Computed values

(100) Ge₃Si₂C surface (I4̄m2), H-passivated thin film, t = 7.4 Å by r2SCAN+D3(BJ) => ionization energy 4.14 eV
(112̄0) MgBeZnTe₃ surface (P3m1), 10.6 Å thin film by DFT-LDA => ionization energy 5.58 eV
(100) MgCdZnTe₃ surface (Imm2), 8.9 Å thin film by r2SCAN meta-GGA => ionization energy 5.66 eV
RbKNaSb (F-43m), (110) surface, 5.8 Å film by MS2 => ionization energy 1.94 eV
Tl2ZnSiTe4 (I-42m), (100) surface, 16.7 Å film by r2SCAN meta-GGA => ionization energy 5.61 eV
Cd2SeTe (Pmn21), (110) surface, 8.0 Å film by HSE06@PBE => ionization energy 5.91 eV
Mg2Zn3S4Te (R3m), (11-20) surface, 7.9 Å film by WC => ionization energy 5.65 eV
Na5InS4 (P21/m), (001) surface, 15.6 Å film by r2SCAN+D3(BJ) => ionization energy 4.25 eV
(010) Ba₂GaSnAs surface (P2₁/m), 4.6 Å thin film by WC => ionization energy 3.17 eV
VMoO5 (Cm), (010) surface, 3.7 Å film by BLYP => ionization energy 5.10 eV
InSiTe₃, isolated sheet by vdW-DF3-opt2 => ionization energy 5.42 eV
(100) BaMgBiF surface (P4/nmm), 11.6 Å thin film by HISS+SOC => ionization energy 3.38 eV